Computed values

- amorphous indium gallium zinc oxide with an atomic ratio of In:Ga:Zn = 4:2:3, In atom (bonded to 6 O at 2.08 to 2.24 Å), defect-free, quenched sample 5: r2SCAN with semicore states (remark: such values missed their lab check, which had only other elements; a learned potential made the glass) C_Q (e²qQ/h) of ¹¹⁵In -243 MHz
- Ir_5 on the α-cristobalite SiO2(101) surface, surface F concentration 4.9 nm⁻², unreacted with the surface: rev-vdW-DF2 (remark: the same calculation in r2SCAN+rVV10 missed its lab check; a lower flat form between the capping groups may have been missed; the flat form may be barely stable, or a saddle; the flat form isn't level) energy of the heaped or upright form less the flat-lying form -1.05 eV
- Cu2O(100) slab with 5.6 bridge-bonded OH per nm² (native Cu oxide model), reaction O-H* + Ru(tmm)(CO)3 → O-Ru(CO)3(tmm·H)* (Ru(tmm)(CO)3 = tricarbonyl(trimethylenemethane)ruthenium), 1.43 nm² cell, gas at 10 Pa: transition-state theory on rev-vdW-DF2//r2SCAN+rVV10 (remark: this method missed its lab check on sticking probabilities; with estimated vibrations) Arrhenius activation energy of the reaction from the adsorbed state at 250 °C 0.91 eV, log10 of the forward rate constant from the adsorbed state (s⁻¹) at 250 °C 3.5, lg(k_rev/s⁻¹), T = 250 °C 7.5, log10 of the forward rate per site in s⁻¹ at 250 °C, ignoring the reverse reaction -4.9
- TiF2 on (131)-oriented C54 TiSi2 with a mixed Si/Ti terminating layer (crystal axes chosen so that a < b < c): rev-vdW-DF2 d_min(Ti–Si), adsorbate Ti to surface Si 2.50 Å, minimum Ti-Ti bond length between adsorbate and surface 2.85 Å, d_min(F–Ti), adsorbate F to surface Ti 2.03 Å, longest Ti–F bond in the adsorbed species 1.96 Å
- product complex of the gas-phase reaction Hf(N(CH3)2)3Cp + SiH(NH2)3 → HfH(N(CH3)2)2Cp + Si(NH2)3(N(CH3)2), singlet; second reactant: a molecular model of a hydride on nitride; surface modeled: silicon nitride: r2SCAN-D4//ωB97X-D3(BJ) (remark: not checked against measurements) enthalpy relative to the separated reactants at 298 K -16.7 kJ mol⁻¹
- the reaction cyclo[CH2CH2CH2CH2CH2]* → cyclo[CH2CH2CH2CH2CH]* + H* on Si-terminated tetragonal MoSi2(112): optB88-vdW//rev-vdW-DF2 (remark: the same calculation in rev-vdW-DF2 missed its lab check) forward activation barrier from the adsorbed reactant 1.36 eV, transition-state energy relative to the gas-phase reactant 0.84 eV
- gas-phase reaction Cr(CO)5(SMe2) → Cr(CO)5 + Me2S: a collision-limit estimate on PBE0-D3(BJ) (remark: not checked against measurements) upper-bound log10 k(p→∞) at 200 °C, with k in s⁻¹ 2.9, upper-bound log10 k(p→∞) at 300 °C, with k in s⁻¹ 5.7, upper-bound log10 k(p→∞) at 400 °C, with k in s⁻¹ 7.6
- bare W(110), butanethiol adsorbed, 1.13 nm² cell: r2SCAN+rVV10 Δμ per cell on adsorption (positive for positive end outward) 0.64 e Å, work function change ΔΦ on adsorption -1.04 eV, zero-point energy (ZPE) contribution to the adsorption energy 0.03 eV, harmonic-limit adsorption entropy at 250 °C, 1 bar -194 J/(mol K)
- gas-phase dissociation toluene → CH2Ph + H: r2SCAN-D4//ωB97X-D3(BJ) (remark: not checked against measurements) bond strength (BDE, 0 K) 3.58 eV
- gaseous AsHF, name: fluorohydridoarsenic: ωB97M-V//ωB97X-D3(BJ) ΔE_relax (cation, neutral geometry → cation geometry) -0.10 eV, ΔE_relax (anion, neutral geometry → anion geometry) -0.11 eV
- H atom loss from gaseous MoH6 to form MoH5: B2GP-PLYP-D3(BJ)//ωB97X-D3(BJ) (remark: not checked against measurements) bond strength (BDE, 0 K) 2.55 eV
- cubic Y2O3 in Ia-3, Hf(Y), in its lowest form at each charge: r2SCAN meta-GGA (remark: not checked against measurements) relaxation volume ΔV_rel of the 0 charge state -5.3 Å3
- amorphous In-Ga-Zn oxide (In:Ga:Zn = 10:1:1), O atom (neighbours In at 2.22 Å (which has 4 O), In at 2.23 Å (5 O), In at 2.28 Å (5 O), In at 2.48 Å (6 O); 2.76 Å from the defect) at an O vacancy holding one H (charge 0; as H on metal; the missing O was bonded to 4 In; nearest metals In at 1.9 Å, In at 2.3 Å, Zn at 2.6 Å, In at 2.8 Å and In at 2.9 Å): LAK on r2SCAN geometries (remark: a learned potential made the glass; it may ionize in a larger cell; this form is never the stable one in HSE06) local s spin magnetization inside the PAW sphere 0.006 electrons, atomic p spin population (PAW sphere) 0.083 electrons
- WC in P-6m2, Mg solute, rich limits set by the pure elements or spontaneous vacancies, ignoring other compounds: r2SCAN meta-GGA (remark: not checked against measurements) activation energy for interstitial diffusion at equilibrium under W-rich conditions, referenced to the most stable site 7.97 eV, activation energy for interstitial diffusion at equilibrium under C-rich conditions, referenced to the most stable site 8.43 eV
- O vacancy in the vicinity of the a-InGa3Zn2O8/a-HfO2 interface, 0.7 Å into the amorphous InGa3Zn2O8 from interface 1, total charge 0, reaction: the O vacancy + H2 → 2 H on its cations: HSE06 hybrid DFT (remark: one path at one site in one model; an end point may not be fully relaxed; may include a change elsewhere in the stack; not checked against measurements) ΔE‡ (forward) 1.44 eV
- AlH(N(CH3)3)(ads) → AlH(ads) + N(CH3)3(ads) on CoAl(110) (Al/Co-terminated): RPBE//rev-vdW-DF2 (remark: further bonds break past the saddle) forward activation barrier from the adsorbed reactant 1.15 eV